Relaxed structures from a DFT study of an O vacancy near the interface of Al2O3 on Si(001)

They can include metastable forms and reference structures, such as a clean host or a free molecule. Learned potentials proposed many of the starting structures, and made any amorphous part.

A reaction's end (Al54H5O92Si104, charge +1), relaxed in r2SCAN:
255
Lattice="10.8885 0 0 0 10.8885 0 0.0498 0.3116 31.9149" pbc="T T T"
O 4.092 7.138 0.088
Si 0.252 5.378 0.498
Si 5.155 5.967 0.543
Si 6.046 10.427 0.526
Si 8.386 2.582 0.565
Si 2.62 3.265 0.596
Si 7.791 8.782 0.634
Si 10.711 0.434 0.679
Si 3.09 8.301 0.675
Si 1.445 6.998 1.786
Si 6.867 6.997 1.833
Si 6.894 1.349 1.858
Si 1.47 1.61 1.874
Si 9.645 4.154 1.851
Si 9.532 9.703 1.897
Si 4.124 4.389 1.961
Si 4.346 9.695 2.005
Si 5.539 2.865 3.129
Si 8.28 5.605 3.13
Si 2.885 0.213 3.187
Si 0.084 8.329 3.164
Si 0.077 2.869 3.308
Si 2.74 5.685 3.305
Si 8.248 0.15 3.352
Si 5.59 8.28 3.365
Si 6.913 4.235 4.505
Si 9.616 6.967 4.547
Si 1.474 9.71 4.513
Si 4.199 1.563 4.581
Si 1.434 4.265 4.636
Si 9.628 1.511 4.661
Si 4.161 6.971 4.661
Si 6.927 9.654 4.7
Si 0.132 0.14 5.945
Si 8.252 2.907 5.944
Si 5.557 5.573 5.926
Si 2.808 8.368 5.949
Si 5.54 0.179 5.966
Si 2.827 2.896 5.955
Si 0.075 5.63 5.96
Si 8.303 8.295 5.994
Si 1.476 1.511 7.312
Si 6.916 1.533 7.321
Si 4.204 4.237 7.305
Si 9.617 4.254 7.314
Si 6.912 6.932 7.316
Si 1.464 6.987 7.309
Si 4.174 9.701 7.321
Si 9.673 9.676 7.317
Si 2.85 5.614 8.648
Si 2.822 0.154 8.687
Si 8.302 0.157 8.657
Si 0.1 2.877 8.658
Si 5.551 2.889 8.673
Si 8.274 5.595 8.688
Si 0.125 8.335 8.686
Si 5.551 8.322 8.657
Si 4.203 1.509 10.013
Si 1.485 4.241 9.996
Si 6.916 4.236 10.042
Si 4.208 6.957 10.038
Si 9.645 6.978 10.019
Si 6.941 9.675 10.01
Si 9.642 1.515 10.05
Si 1.471 9.68 10.067
Si 2.839 2.861 11.35
Si 0.135 5.622 11.341
Si 0.106 0.15 11.431
Si 5.594 0.17 11.352
Si 8.248 2.86 11.403
Si 5.605 5.625 11.409
Si 2.842 8.305 11.401
Si 8.285 8.311 11.394
Si 4.244 4.194 12.673
Si 9.621 4.291 12.658
Si 4.266 9.675 12.68
Si 1.503 1.52 12.754
Si 6.902 1.492 12.806
Si 1.479 6.934 12.762
Si 6.973 6.97 12.823
Si 9.606 9.668 12.785
Si 0.057 2.939 13.979
Si 2.912 5.52 14.012
Si 2.942 11.011 14.046
Si 5.542 2.893 14.149
Si 0.089 8.295 14.118
Si 5.598 8.389 14.121
Si 8.357 5.575 14.17
Si 8.218 10.993 14.191
Si 1.499 4.189 15.334
Si 4.259 6.913 15.328
Si 9.632 1.57 15.364
Si 1.551 9.658 15.351
Si 4.168 1.529 15.54
Si 6.964 4.193 15.525
Si 9.675 6.961 15.595
Si 6.849 9.693 15.691
Si 0.561 0.58 16.386
Si 2.202 2.304 16.572
Si 2.756 8.112 16.626
Si 0.557 5.823 16.69
Si 5.854 5.881 16.718
Si 8.188 2.646 16.871
Si 5.697 0.508 17.018
Si 8.1 8.12 16.968
O 1.618 7.015 17.137
O 6.969 6.957 17.301
O 7.126 1.388 17.435
H 0.186 0.36 17.818
H 5.187 5.305 17.916
O 3.614 8.69 17.856
O 0.4 5.085 18.146
O 2.127 2.407 18.245
O 8.85 3.287 18.203
O 8.739 8.736 18.309
O 5.229 0.55 18.661
Al 0.911 3.645 19.218
Al 1.622 0.872 19.29
O 1.463 10.056 19.348
Al 7.038 0.883 19.357
Al 3.677 8.226 19.512
O 8.772 0.59 19.649
O 2.297 4.718 19.698
Al 1.013 6.083 19.716
O 0.363 2.032 19.79
O 6.808 2.586 19.841
Al 8.198 3.71 19.776
O 7.849 5.476 19.848
O 5.309 7.415 19.772
Al 8.664 9.574 19.851
O 2.158 7.483 20.03
O 6.909 10.018 19.985
O 10.596 7.235 20.139
O 5.16 4.524 20.2
Al 6.157 5.939 20.224
Al 4.466 0.281 20.316
O 10.825 4.715 20.446
Al 0.803 8.797 20.403
O 2.905 1.081 20.546
O 4.321 9.477 20.606
Al 9.873 1.456 20.699
Al 3.552 4.473 20.829
Al 9.08 6.516 20.761
O 10.111 9.635 20.843
Al 6.034 8.724 20.855
O 8.007 8.02 21.071
Al 5.745 2.975 21.235
O 9.052 2.97 21.189
O 5.687 0.993 21.479
O 4.014 3.009 21.768
O 6.118 6.434 21.933
Al 2.568 2.002 22.062
O 10.552 0.864 22.162
O 1.488 3.423 22.165
O 6.846 3.902 22.249
Al 10.577 4.377 22.176
O 3.313 5.572 22.205
O 1.297 9.186 22.174
O 9.032 5.535 22.267
O 6.164 9.221 22.615
Al 10.532 9.964 22.588
Al 4.662 6.434 22.914
Al 8.082 8.431 22.879
Al 6.631 11.04 22.863
Al 8.364 3.204 22.985
O 0.661 5.656 23.112
Al 2.126 4.715 23.206
Al 7.148 5.508 23.224
O 9.884 8.275 23.208
O 8.276 10.243 23.185
O 3.976 7.97 23.262
O 1.962 1.06 23.385
Al 2.378 8.7 23.433
O 7.468 1.711 23.509
O 10.11 3.134 23.473
Al 0.205 1.626 23.763
H 6.715 2.233 23.938
Al 10.814 7.004 24.033
O 7.538 7.161 23.991
O 5.428 5.468 24.134
Al 4.895 9.26 24.242
O 10.576 10.787 24.342
O 5.581 10.955 24.335
O 7.982 4.35 24.39
O 2.967 3.956 24.507
O 1.418 7.821 24.632
O 3.147 9.836 24.568
Al 4.774 4.041 24.875
Al 8.926 10.529 24.86
Al 2.133 0.397 25.121
Al 5.027 1.548 25.152
O 10.188 6.169 25.435
O 0.913 1.941 25.488
O 5.578 8.365 25.638
O 3.378 1.5 25.682
Al 8.809 5.103 25.702
Al 7.266 7.704 25.691
O 8.412 9.075 25.688
Al 2.232 3.074 25.986
O 8.422 0.606 26.26
Al 1.888 8.348 26.305
O 1.415 10.138 26.438
O 1.75 4.892 26.516
O 7.618 6.119 26.493
O 4.436 4.371 26.639
O 5.746 1.893 26.756
O 9.814 4.278 26.932
O 3.363 7.372 26.854
Al 0.246 5.691 27.002
Al 3.232 5.606 27.205
Al 7.274 1.358 27.325
O 0.68 7.478 27.25
Al 5.059 8.112 27.446
Al 8.151 9.761 27.395
O 7.134 8.302 27.647
O 2.758 2.792 27.715
Al 0.362 10.881 27.706
Al 4.621 2.849 27.807
O 9.886 9.729 27.942
Al 9.621 2.998 28.076
Al 7.498 6.621 28.224
O 7.908 2.671 28.253
O 7.017 10.858 28.343
O 10.522 1.509 28.38
O 5.572 6.577 28.351
O 4.59 9.446 28.4
Al 10.55 8.15 28.54
O 9.284 6.974 28.646
O 0.46 5.346 28.832
O 1.728 10.973 28.912
O 4.359 1.358 28.978
Al 2.624 1.594 28.983
O 3.199 5.267 29.046
O 5.524 3.781 29.052
Al 5.371 10.748 29.187
O 7.883 5.228 29.32
Al 4.935 5.407 29.485
Al 7.199 3.653 29.593
O 9.895 3.548 29.749
Al 1.713 4.509 29.722
Al 9.689 5.469 29.663
O 0.547 8.577 29.907
O 1.573 2.7 29.98
Al 10.787 2.034 30.188
Al 1.401 9.946 30.345
O 5.71 10.865 30.892
O 0.375 0.399 31.036
O 5.56 5.557 31.07
O 7.524 3.185 31.204
O 10.221 6.077 31.209
H 8.255 8.731 31.161
H 3.515 3.007 31.429
O 2.65 9.639 31.454
O 1.607 4.71 31.639
O 9.768 1.955 31.884

A reaction's end (Al54H5O92Si104, charge +1), relaxed in HSE06:
255
Lattice="10.8885 0 0 0 10.8885 0 0.0498 0.3116 31.9149" pbc="T T T"
O 4.081 7.136 0.099
Si 0.249 5.396 0.52
Si 6.041 10.441 0.51
Si 8.397 2.605 0.578
Si 2.611 3.276 0.623
Si 5.152 5.977 0.553
Si 7.783 8.799 0.641
Si 10.713 0.467 0.68
Si 3.076 8.303 0.666
Si 1.448 7.007 1.804
Si 6.861 7.013 1.84
Si 6.897 1.356 1.85
Si 1.459 1.629 1.902
Si 9.646 4.168 1.872
Si 9.533 9.721 1.892
Si 4.127 4.399 1.974
Si 4.338 9.706 1.987
Si 5.542 2.867 3.13
Si 8.273 5.618 3.137
Si 2.884 0.22 3.187
Si 0.079 8.342 3.166
Si 8.247 0.158 3.348
Si 0.073 2.885 3.33
Si 2.743 5.692 3.318
Si 5.579 8.296 3.359
Si 6.913 4.239 4.506
Si 9.615 6.976 4.549
Si 1.475 9.715 4.513
Si 4.202 1.566 4.581
Si 1.438 4.272 4.649
Si 9.622 1.514 4.666
Si 4.163 6.981 4.665
Si 6.926 9.66 4.694
Si 0.132 0.142 5.942
Si 8.25 2.91 5.945
Si 5.558 5.576 5.924
Si 2.806 8.372 5.949
Si 5.542 0.181 5.964
Si 2.831 2.896 5.956
Si 0.074 5.636 5.962
Si 8.3 8.299 5.991
Si 1.479 1.508 7.309
Si 6.918 1.533 7.319
Si 4.209 4.236 7.302
Si 9.619 4.253 7.312
Si 6.915 6.93 7.311
Si 1.467 6.987 7.309
Si 4.178 9.7 7.317
Si 9.675 9.675 7.312
Si 8.306 0.155 8.65
Si 2.853 5.608 8.642
Si 2.824 0.149 8.683
Si 0.102 2.872 8.651
Si 5.554 2.886 8.67
Si 8.276 5.591 8.684
Si 0.126 8.333 8.682
Si 5.554 8.317 8.65
Si 4.208 1.501 10.004
Si 9.65 1.505 10.044
Si 1.488 4.232 9.986
Si 6.921 4.229 10.037
Si 4.213 6.949 10.029
Si 9.651 6.969 10.012
Si 6.95 9.667 9.998
Si 1.476 9.673 10.062
Si 5.601 0.157 11.335
Si 2.839 2.849 11.336
Si 0.142 5.611 11.331
Si 0.113 0.138 11.427
Si 8.257 2.851 11.392
Si 5.608 5.617 11.402
Si 2.845 8.29 11.391
Si 8.292 8.302 11.382
Si 9.634 4.277 12.648
Si 1.514 1.505 12.747
Si 4.239 4.184 12.655
Si 4.277 9.656 12.659
Si 6.912 1.477 12.784
Si 1.485 6.918 12.757
Si 6.983 6.96 12.809
Si 9.619 9.645 12.778
Si 0.073 2.926 13.971
Si 2.911 5.501 14.009
Si 2.956 10.986 14.024
Si 5.541 2.875 14.111
Si 0.099 8.271 14.12
Si 5.604 8.37 14.104
Si 8.371 5.566 14.152
Si 8.228 10.974 14.166
Si 9.649 1.543 15.335
Si 1.507 4.167 15.342
Si 4.267 6.893 15.315
Si 1.575 9.634 15.337
Si 4.183 1.505 15.502
Si 6.959 4.178 15.47
Si 9.691 6.928 15.603
Si 6.862 9.673 15.664
Si 0.583 0.562 16.358
Si 2.233 2.273 16.555
Si 2.771 8.083 16.627
Si 0.574 5.789 16.725
Si 5.863 5.853 16.694
Si 8.182 2.637 16.798
Si 8.101 8.095 16.947
Si 5.718 0.491 16.987
O 1.626 6.995 17.112
O 6.968 6.934 17.267
O 7.135 1.385 17.39
H 0.219 0.305 17.784
H 5.215 5.269 17.904
O 3.626 8.627 17.871
O 8.81 3.311 18.116
O 2.221 2.351 18.22
O 0.46 5.06 18.192
O 8.71 8.717 18.293
O 5.276 0.528 18.635
Al 0.994 3.615 19.239
Al 1.68 0.822 19.271
Al 7.09 0.87 19.299
O 1.479 10.013 19.357
Al 3.674 8.198 19.536
O 8.817 0.573 19.579
O 0.42 1.996 19.701
Al 8.214 3.68 19.712
O 2.385 4.655 19.721
O 7.854 5.441 19.832
Al 1.042 6.034 19.799
O 5.299 7.361 19.832
Al 8.67 9.584 19.817
O 6.848 2.534 19.871
O 6.925 10.028 19.993
O 2.161 7.45 20.068
Al 6.175 5.894 20.238
O 10.589 7.17 20.159
Al 4.545 0.25 20.301
O 5.233 4.437 20.279
Al 0.789 8.77 20.424
O 2.972 1.029 20.518
O 0.088 4.666 20.534
Al 9.916 1.475 20.621
O 4.364 9.456 20.589
Al 9.04 6.528 20.765
O 10.088 9.563 20.81
Al 3.614 4.386 20.865
Al 6.069 8.704 20.855
O 9.175 3.024 21.039
O 7.933 7.966 21.061
Al 5.799 2.881 21.297
O 5.722 0.956 21.531
O 4.03 2.925 21.82
O 10.647 0.833 22.033
O 6.118 6.284 21.963
Al 2.607 1.854 22.074
Al 10.291 4.248 22.13
O 3.261 5.46 22.238
O 1.239 9.157 22.184
O 1.419 3.146 22.346
O 8.918 5.533 22.26
O 6.873 3.652 22.462
O 6.14 9.15 22.646
Al 10.402 9.962 22.574
Al 4.625 6.379 22.885
Al 8.097 8.368 22.885
O 8.341 10.157 22.913
Al 6.661 10.957 22.865
O 0.526 5.484 23.142
Al 2.007 4.586 23.176
Al 7.192 5.448 23.239
O 3.926 7.926 23.205
O 9.879 8.188 23.184
O 2.028 0.85 23.364
Al 2.324 8.662 23.42
Al 8.158 2.947 23.491
O 9.932 3.015 23.478
Al 0.251 1.621 23.628
O 7.612 1.335 23.881
Al 10.794 6.924 24.008
O 7.538 7.123 24.024
O 5.404 5.479 24.151
Al 4.858 9.172 24.218
H 5.321 2.833 24.347
O 5.482 10.884 24.28
O 10.424 10.895 24.264
O 2.932 3.977 24.533
O 7.907 4.34 24.573
O 1.399 7.734 24.6
O 3.102 9.682 24.692
Al 8.71 10.888 24.693
Al 4.629 4.218 24.961
Al 2.153 0.388 25.107
Al 5.076 1.41 25.192
O 0.961 1.953 25.384
O 10.161 6.201 25.473
O 8.149 9.36 25.493
O 3.429 1.512 25.611
O 5.524 8.324 25.64
Al 7.253 7.799 25.686
Al 8.778 5.179 25.797
Al 2.186 3.092 25.975
Al 1.901 8.4 26.22
O 8.504 0.741 26.366
O 1.376 10.193 26.407
O 1.713 4.898 26.543
O 7.588 6.206 26.525
O 5.797 2.051 26.669
O 4.415 4.446 26.682
O 3.338 7.386 26.869
O 9.796 4.338 26.997
Al 0.23 5.752 27.028
O 0.707 7.534 27.225
Al 3.156 5.648 27.251
Al 8.146 9.904 27.265
Al 7.29 1.471 27.353
Al 5.009 8.134 27.423
O 7.223 8.392 27.587
O 2.78 2.789 27.657
Al 0.325 10.926 27.672
Al 4.63 2.902 27.811
O 9.863 9.763 27.847
Al 9.612 3.045 28.121
Al 7.52 6.725 28.236
O 7.898 2.752 28.325
O 6.966 10.937 28.284
O 10.527 1.559 28.396
O 5.598 6.682 28.393
O 4.591 9.489 28.366
Al 10.542 8.219 28.477
O 9.324 6.999 28.612
O 4.377 1.4 28.932
Al 2.631 1.621 28.947
O 0.488 5.412 28.856
O 1.718 11.016 28.883
O 5.527 3.85 29.043
O 3.2 5.301 29.066
Al 5.378 10.776 29.167
O 7.891 5.321 29.355
Al 4.943 5.48 29.482
Al 7.191 3.757 29.641
Al 9.71 5.53 29.671
O 9.935 3.603 29.776
Al 1.709 4.556 29.76
O 1.608 2.744 29.949
O 0.478 8.676 29.867
Al 10.821 2.078 30.191
Al 1.394 9.99 30.322
O 5.703 10.886 30.875
O 0.416 0.461 31.046
O 5.553 5.572 31.076
O 7.534 3.255 31.233
O 10.237 6.114 31.228
H 8.253 8.736 31.175
O 2.625 9.611 31.429
H 3.49 3.004 31.456
O 1.6 4.721 31.664
O 9.773 1.982 31.884

A reaction's end (Al54H5O92Si104, charge +1), relaxed in HSE06:
255
Lattice="10.8885 0 0 0 10.8885 0 0.0498 0.3116 31.9149" pbc="T T T"
O 4.078 7.135 0.113
Si 0.248 5.369 0.505
Si 6.04 10.426 0.537
Si 8.386 2.583 0.569
Si 2.607 3.264 0.614
Si 5.146 5.968 0.551
Si 10.703 0.445 0.687
Si 3.075 8.293 0.696
Si 7.782 8.788 0.663
Si 1.436 6.989 1.804
Si 6.854 6.999 1.849
Si 6.891 1.349 1.863
Si 1.457 1.615 1.896
Si 9.637 4.154 1.863
Si 9.526 9.713 1.914
Si 4.119 4.389 1.972
Si 4.337 9.695 2.013
Si 5.535 2.864 3.135
Si 8.272 5.607 3.139
Si 2.879 0.215 3.197
Si 0.077 8.331 3.174
Si 0.067 2.873 3.323
Si 2.736 5.682 3.319
Si 8.241 0.156 3.362
Si 5.58 8.284 3.375
Si 6.908 4.235 4.512
Si 1.47 9.71 4.52
Si 4.195 1.565 4.588
Si 1.428 4.265 4.648
Si 9.609 6.97 4.554
Si 9.619 1.514 4.674
Si 4.154 6.974 4.671
Si 6.921 9.656 4.706
Si 0.128 0.141 5.949
Si 5.553 5.575 5.93
Si 5.536 0.182 5.972
Si 2.824 2.897 5.961
Si 8.246 2.911 5.952
Si 0.07 5.633 5.966
Si 8.298 8.298 5.999
Si 2.802 8.371 5.956
Si 1.472 1.511 7.315
Si 6.912 1.536 7.326
Si 4.201 4.239 7.308
Si 9.614 4.257 7.319
Si 6.908 6.934 7.318
Si 1.46 6.989 7.314
Si 4.171 9.703 7.324
Si 9.669 9.678 7.32
Si 2.848 5.616 8.649
Si 2.819 0.155 8.689
Si 8.3 0.16 8.658
Si 0.097 2.878 8.658
Si 5.547 2.892 8.675
Si 8.271 5.598 8.69
Si 0.122 8.339 8.688
Si 5.549 8.324 8.657
Si 4.2 1.511 10.012
Si 1.484 4.241 9.993
Si 6.914 4.239 10.041
Si 4.207 6.96 10.036
Si 9.644 6.979 10.018
Si 6.941 9.677 10.007
Si 9.641 1.517 10.05
Si 1.47 9.683 10.067
Si 5.596 0.172 11.345
Si 2.836 2.863 11.347
Si 0.136 5.623 11.335
Si 0.107 0.153 11.43
Si 8.247 2.863 11.399
Si 5.604 5.629 11.406
Si 2.842 8.307 11.398
Si 8.285 8.315 11.39
Si 4.244 4.196 12.665
Si 9.622 4.294 12.65
Si 4.269 9.679 12.671
Si 1.503 1.521 12.754
Si 6.902 1.495 12.798
Si 1.48 6.935 12.756
Si 6.974 6.974 12.817
Si 9.608 9.67 12.78
Si 0.056 2.942 13.973
Si 2.913 5.522 14.004
Si 2.949 11.015 14.039
Si 5.542 2.895 14.138
Si 0.091 8.296 14.108
Si 5.601 8.394 14.111
Si 8.361 5.579 14.16
Si 8.221 10.997 14.18
Si 1.5 4.19 15.322
Si 4.265 6.914 15.315
Si 1.561 9.655 15.333
Si 9.634 1.572 15.356
Si 4.173 1.532 15.531
Si 6.968 4.194 15.506
Si 9.679 6.963 15.587
Si 6.855 9.697 15.677
Si 0.572 0.581 16.361
Si 2.203 2.305 16.555
Si 2.76 8.107 16.613
Si 0.561 5.822 16.683
Si 5.862 5.882 16.699
Si 8.185 2.65 16.86
Si 5.712 0.512 17.008
Si 8.102 8.123 16.956
O 1.619 7.015 17.109
O 6.974 6.959 17.273
O 7.13 1.394 17.424
H 0.205 0.35 17.793
O 3.609 8.677 17.85
H 5.198 5.305 17.899
O 0.417 5.09 18.143
O 2.116 2.405 18.227
O 8.833 3.3 18.19
O 8.728 8.74 18.3
O 5.246 0.543 18.648
Al 0.925 3.647 19.216
Al 1.624 0.876 19.286
Al 7.041 0.883 19.357
O 1.451 10.065 19.357
Al 3.676 8.224 19.507
O 8.774 0.586 19.644
O 2.306 4.719 19.701
Al 1.015 6.081 19.713
O 0.369 2.035 19.787
O 6.804 2.585 19.835
Al 8.191 3.71 19.768
O 5.306 7.412 19.785
Al 8.664 9.572 19.844
O 7.847 5.476 19.854
O 2.153 7.487 20.021
O 6.915 10.019 19.991
O 10.596 7.227 20.141
O 5.161 4.526 20.204
Al 6.159 5.939 20.239
Al 4.478 0.283 20.302
O 10.838 4.71 20.441
Al 0.8 8.796 20.403
O 2.919 1.089 20.53
O 4.325 9.482 20.588
Al 9.875 1.458 20.689
Al 3.554 4.472 20.838
Al 9.079 6.515 20.765
O 10.104 9.622 20.843
Al 6.032 8.728 20.854
O 8.002 8.012 21.073
Al 5.749 2.977 21.232
O 9.046 2.967 21.171
O 5.695 0.991 21.466
O 4.023 3.006 21.768
O 6.118 6.431 21.944
Al 2.577 2.001 22.052
O 10.545 0.856 22.15
O 1.507 3.427 22.158
O 6.849 3.904 22.247
Al 10.59 4.385 22.17
O 3.321 5.571 22.212
O 1.289 9.176 22.178
O 9.044 5.527 22.262
O 6.158 9.223 22.611
Al 10.525 9.959 22.584
Al 4.664 6.437 22.924
Al 8.081 8.425 22.878
Al 6.63 11.037 22.856
Al 8.376 3.214 22.963
O 0.671 5.654 23.114
Al 2.133 4.711 23.207
Al 7.141 5.502 23.232
O 9.882 8.27 23.214
O 8.269 10.234 23.188
O 3.972 7.972 23.27
O 1.961 1.057 23.368
O 10.12 3.132 23.447
Al 2.373 8.701 23.437
O 7.481 1.711 23.487
Al 0.209 1.622 23.745
H 6.747 2.229 23.922
Al 10.818 7.002 24.034
O 7.536 7.157 23.992
O 5.428 5.465 24.139
Al 4.89 9.266 24.243
O 10.57 10.791 24.332
O 5.576 10.962 24.324
O 7.995 4.348 24.384
O 2.967 3.964 24.513
O 1.418 7.822 24.637
O 3.142 9.839 24.565
Al 4.772 4.038 24.88
Al 8.924 10.52 24.856
Al 2.126 0.402 25.114
Al 5.024 1.553 25.149
O 10.2 6.159 25.434
O 0.922 1.941 25.468
O 5.575 8.37 25.639
O 3.376 1.499 25.671
Al 8.817 5.103 25.698
Al 7.262 7.704 25.691
O 8.41 9.069 25.684
Al 2.241 3.068 25.982
O 8.406 0.589 26.257
Al 1.886 8.344 26.309
O 1.416 10.139 26.444
O 1.752 4.882 26.529
O 7.626 6.119 26.487
O 4.434 4.369 26.645
O 5.745 1.887 26.758
O 9.812 4.276 26.934
O 3.36 7.367 26.864
Al 0.249 5.683 27.006
Al 3.23 5.599 27.215
Al 7.27 1.349 27.327
O 0.679 7.472 27.253
Al 8.147 9.76 27.384
Al 5.063 8.108 27.451
O 7.137 8.294 27.638
O 2.767 2.78 27.71
Al 0.365 10.87 27.72
Al 4.625 2.845 27.81
O 9.882 9.726 27.931
Al 9.624 2.994 28.077
Al 7.503 6.614 28.217
O 7.913 2.659 28.254
O 7.018 10.851 28.345
O 10.528 1.506 28.38
O 5.579 6.571 28.351
O 4.605 9.437 28.412
Al 10.543 8.149 28.533
O 9.285 6.969 28.649
O 0.464 5.342 28.836
O 1.728 10.976 28.926
O 4.361 1.353 28.985
Al 2.629 1.592 28.983
O 5.533 3.778 29.055
O 3.203 5.259 29.053
Al 5.376 10.743 29.197
O 7.89 5.222 29.312
Al 4.942 5.403 29.485
Al 7.21 3.648 29.593
O 9.9 3.541 29.745
Al 1.714 4.508 29.73
Al 9.693 5.465 29.662
O 0.531 8.599 29.894
O 1.579 2.702 29.978
Al 10.795 2.033 30.185
Al 1.392 9.95 30.358
O 5.713 10.861 30.901
O 0.376 0.409 31.049
O 5.547 5.568 31.075
O 7.531 3.193 31.207
O 10.226 6.062 31.211
H 8.255 8.733 31.196
H 3.495 2.994 31.451
O 2.62 9.623 31.479
O 1.6 4.704 31.651
O 9.77 1.964 31.891
